Simulation summary

r2SCAN meta-GGA gives the (011) surface of LuCuZnAs2 (Pnma) a surface energy of 0.7 J/m2.